DFT results

Task: estimate the PBEsol result for Mg₂PdPt (P4/mmm).
Answer: phonon-limited resistivity along the most conductive direction at 300 K 2.68 μΩ-cm, maximum-to-minimum directional resistivity ratio 1.51, phonon-limited electrical resistivity at 77 K from the Ziman formula 0.64 μΩ-cm, temperature coefficient of resistivity (TCR) due to electron-phonon scattering at 300 K 0.36 % per K, electron momentum relaxation time at 300 K (Drude model) 35.6 fs and DFT-PBEsol intraband plasma frequency 6.30 eV

Task: estimate the PBEsol result for SrYS₂ (P4/nmm).
Answer: phonon-limited resistivity along the most conductive direction at 300 K 43.69 μΩ-cm, maximum-to-minimum directional resistivity ratio 7.29 and resistivity of a square wire of width 8 nm at 300 K 61.4 μΩ-cm

Q: What does PBEsol give for BaPtC3 (P6/mmm)?
A: The phonon-limited resistivity along the most conductive direction at 300 K is 4.81 μΩ-cm, the maximum-to-minimum directional resistivity ratio is 20.71, the phonon-limited electrical resistivity at 77 K from the Ziman formula is 1.17 μΩ-cm, the temperature coefficient of resistivity (TCR) due to electron-phonon scattering at 300 K is 0.483 % per K, the electron momentum relaxation time at 300 K (Drude model) is 41.8 fs and the DFT-PBEsol intraband plasma frequency is 4.08 eV.

Task: estimate the PBEsol result for Ti₃InB (Pm3̄m).
Answer: phonon-limited resistivity along the most conductive direction at 300 K 51.55 μΩ-cm, maximum-to-minimum directional resistivity ratio 1.00, phonon-limited electrical resistivity at 77 K from the Ziman formula 7.33 μΩ-cm, temperature coefficient of resistivity (TCR) due to electron-phonon scattering at 300 K 0.38 % per K, electron momentum relaxation time at 300 K (Drude model) 10.1 fs and DFT-PBEsol intraband plasma frequency 3.07 eV